amorphous Al2O3 capacitor with TiN(001) electrodes and 5.2 excess O atoms per nm², N atom (bonded to 6 Ti at 2.11 to 2.27 Å; bonded to the added Ti; in the electrode's outer plane) at Ti on Al's site (2.2 Å into the amorphous Al2O3 from the electrode's outer plane) in a stack by LAK ΔSCF on r2SCAN geometries (remark: atoms' shifts narrowly missed their lab check; one small model of the interface; the stack has a lower, rebuilt form) => core-level N 1s binding-energy shift (relative to the same atom without the defect) 0.27 eV
bare Ru(0001) surface, N atom (bonded to 2 H and C, and to Ru of the surface) of intact adsorbed (3-aminopropyl)triethoxysilane, coverage 0.63 per nm² by r2SCAN ΔSCF on r2SCAN+rVV10 geometries (remark: not checked against measurements) => core-level N 1s binding-energy shift (relative to N bonded to 2 H and C in gaseous APTES, after adding the adsorbate-free surface's work function) 0.24 eV, initial-state part of the N 1s shift (relative to N bonded to 2 H and C in gaseous APTES, after adding the adsorbate-free surface's work function) 3.28 eV, final-state (screening) part of the N 1s shift (relative to N bonded to 2 H and C in gaseous APTES, after adding the adsorbate-free surface's work function) -3.04 eV
hydroxylated (001) face of monoclinic-phase HfO2 bearing 7.6 bridging OH groups per square nanometer, N atom (bonded to N) of intact adsorbed N2O, coverage 0.95 per nm² by PBEsol ΔSCF on r2SCAN+rVV10 geometries (remark: not checked against measurements; less sure, as electrons probably drifted into a level that the hole pulls down) => core-level N 1s binding-energy shift (relative to N bonded to N in gaseous N2O) -1.25 eV
w-AlN, gold incorporated on the aluminum sublattice, charge -2, atom: N with 3 Al at 1.82 Å and 1 Au at 2.21 Å, 2.2 Å from the defect by r2SCAN ΔSCF (remark: such values missed their lab check) => core-level N 1s binding-energy shift (relative to the perfect crystal) -1.57 eV, initial-state part of the N 1s shift (relative to the perfect crystal) -1.22 eV, final-state (screening) part of the N 1s shift (relative to the perfect crystal) -0.35 eV